amorphous In-Zn mixed oxide with a molar In-to-Zn ratio of 1:1, Zn atom (bonded to 4 O at 1.90 to 2.07 Å), defect-free, quenched sample 4 by r²SCAN (remark: such values missed their lab check; a learned potential made the glass) => quadrupole coupling C_Q of ⁶⁷Zn 16.6 MHz, field-gradient asymmetry η 0.80
α-quartz SiO2 (P3221), P on Si's site, charge +1 by r²SCAN (remark: such values missed their lab check; the frozen core may make Si's shifts 10 to 20% too large) => initial-state Si 2p binding-energy shift from the perfect crystal (mean over 4 atoms 3.1 Å from the defect's centre) 1.34 eV
substitutional Sb at a lattice site 4.5 Å below the stepped Rh(211) surface by BEEF-vdW on rescaled rev-vdW-DF2 geometries (remark: the same calculation in rev-vdW-DF2 missed its lab check on pure metals) => substitution energy (Sb taken from gaseous SbH3 minus 3/2 H2, Rh returned to solid Rh) -1.68 eV
gas-phase dissociative electron attachment e⁻ + InMe2(NEtMe) → InMe2 + NEtMe⁻ by ωB97M-V//ωB97X-D3(BJ) (remark: not checked against measurements) => thermochemical threshold energy at 0 K 2.10 eV
amorphous In-Ga-Zn oxide (In:Ga:Zn = 1:3:2), O atom (neighbours Ga at 1.85 Å (which has 4 O), Ga at 1.88 Å (4 O), In at 2.12 Å (5 O); 3.12 Å from the defect) at an O vacancy (charge +2; the missing O was bonded to 1 In and 2 Ga; nearest metals Ga at 2.2 Å, In at 2.6 Å, Ga at 3.0 Å, Zn at 3.4 Å and In at 3.5 Å) by HSE06 on r2SCAN geometries (remark: such values missed their lab check; a learned potential made the glass; includes a lasting rearrangement of the glass) => quadrupole coupling C_Q of ¹⁷O 4.19 MHz, field-gradient asymmetry η 0.18
gaseous W(O)H2⁻, doublet, anion of: dihydridooxotungsten by ωB97X-D3(BJ) (remark: a ground state's spin is unsure) => Hirshfeld charge on the W atom -0.15 e, Hirshfeld charge on the O atom -0.43 e, Hirshfeld charge on each H atom -0.21 e, Hirshfeld spin population on the W atom 0.98, Hirshfeld spin population on the O atom -0.02, Hirshfeld spin population on each H atom 0.02
a-TiO2 (4.1 OH/nm²), reaction O-[C3H9Si]* + Hf(NMe2)4 → O-Hf(NMe2)3* + [C3H9Si]NMe2 (Hf(NMe2)4 = tetrakis(dimethylamido)hafnium) at a full inhibitor layer of (dimethylamino)trimethylsilane (bound by SiMe3(NMe2) + H* → SiC3H9* + C2H7N; 3.4 per nm²), less one molecule per cell,, 1.46 nm² cell, gas at 10 Pa by transition-state theory on optB88-vdW//r2SCAN+rVV10 (remark: not checked against measurements; an unconfirmed saddle; one patch of a glass that a learned potential made; with estimated vibrations) => log10 of the net rate per site in s⁻¹, ignoring competing reactions (150 °C) -17.2, log10 of the net rate per site in s⁻¹, ignoring competing reactions (250 °C) -15.1, log10 of the net rate per site in s⁻¹, ignoring competing reactions (350 °C) -13.7
the bcc W(001) / 8.3 Cl atoms per nm² / bcc W(001) junction, listed from the bottom up, close-packed rows parallel by r²SCAN (remark: an idealized interface) => mean Bader charge of the interlayer's Cl atoms -0.70 e, shortest Cl-W distance 2.35 Å
α-AlF3(01-12) with an added AlF3 monomer, ligand transfer F* + HCOOH → HCOO* + HF, which hands HCOO to the added Al atom (originally bonded to 5 F), 1.92 nm² cell by transition-state theory on RPBE//r2SCAN+rVV10 (remark: r2SCAN+rVV10 missed its lab check on barriers; a higher saddle may lie on the way; a lower path may exist; the barrier may be largely the molecule's release from another site; the products lie above the transition state) => log10 of the rate constant of crossing the barrier in s⁻¹ (from the adsorbed state, 150 °C) -5.2, log10 of the rate constant of crossing the barrier in s⁻¹ (from the adsorbed state, 250 °C) -1.6, log10 of the rate constant of crossing the barrier in s⁻¹ (from the adsorbed state, 350 °C) 0.9
an O vacancy near the interface of amorphous HfO2 on amorphous InGa3Zn2O8, 0.7 Å into the amorphous InGa3Zn2O8 from interface 1, total charge 0, reaction: the O vacancy + H2 → 2 H on its cations by r2SCAN+rVV10 (remark: one path at one site in one model; an end point may not be fully relaxed; the products have a lower arrangement; not checked against measurements) => reaction energy (final less initial state) 1.01 eV
pseudomorphic palladium on platinum (110) by rev-vdW-DF2 (remark: the same calculation in r2SCAN+rVV10 missed its lab check on wetting) => energy per atom to add monolayer 1 from the unstrained bulk metal (negative if it wets) -0.28 eV, energy per atom to add monolayer 2 from the unstrained bulk metal 0.01 eV, energy per atom to add monolayer 3 from the unstrained bulk metal 0.03 eV, change in surface energy from the first monolayer, against the bulk metal -0.41 J/m², binding energy per atom of the first monolayer against free atoms (positive if bound) 4.30 eV, energy per atom to bury the first monolayer under the substrate's top layer 0.24 eV
Kr + Cd system (two neutral atoms in free space), lowest electronic state found, relative to the separate atoms by scalar-relativistic PBE0 (remark: not checked against measurements) => interaction energy (0.3 Å apart) 10341.5 eV, interaction energy (0.35 Å apart) 7017.8 eV, interaction energy (0.4 Å apart) 4978.5 eV, interaction energy (0.45 Å apart) 3504.8 eV, interaction energy (0.5 Å apart) 2528.0 eV, interaction energy (0.6 Å apart) 1429.4 eV